DFT results

Q: What does r2SCAN+rVV10 in VASP give for Mo(C6H6)2 on amorphous SiO2 bearing 2.1 nm⁻² –OSi(CH3)3 and 2.1 nm⁻² OH (non-dissociative adsorption, θ = 0.69 nm⁻²) (remark: not checked against measurements; one small patch, and a learned potential made the glass; the surface is metastable, as it has a lower form)?
A: The energy of adsorption, negative when adsorption is favorable is -0.91 eV.

Q: What does RPBE-D3//r2SCAN+rVV10 give for SiH2I2 adsorbed on Si(100)-(2×1), with one OH and one H on each dimer, and every OH on the same side of the row (coverage 0.85 per nm², intact) (remark: not checked against measurements)?
A: The energy of adsorption, negative when adsorption is favorable is -0.48 eV.